{"compound": "bare Mo(110) versus amorphous Si3N4 with surface densities of 4.3 nm⁻² NH2 and 4.3 nm⁻² NH", "system": "initial uptake of tricarbonyl(cycloheptatriene)molybdenum after the inhibitor ethanol (100 Pa; a layer with a one-molecule gap in each cell wherever it stays), precursor supplied at 10 Pa", "method": "transition-state theory on optB88-vdW//r2SCAN+rVV10 (no better than guessing on published processes)", "remark": "r2SCAN+rVV10 missed its lab check on sticking probabilities; first steps on ideal surfaces, not a film's selectivity; one patch of a glass that a learned potential made; the slab has a lower form; this approach missed its lab check on selectivity; uptake on Mo(110) is rough; uptake on Si3N4 is rough", "base-10 logarithm of the uptake rate on Mo(110) relative to Si3N4 at 150 °C": -2.0, "base-10 logarithm of the uptake rate on Mo(110) relative to Si3N4 at 250 °C": -2.1, "base-10 logarithm of the uptake rate on Mo(110) relative to Si3N4 at 350 °C": -2.1}